1. In$_2$RuO$_5$ (C2/m): r²SCAN energy of formation -1.53 eV per atom